First-principles data

| Formula | Symmetry | Theory | Average volume per atom [Å³/atom] |
|---|---|---|---|
| RhTa | P4/mmm, No. 123 | TM | 15.6 |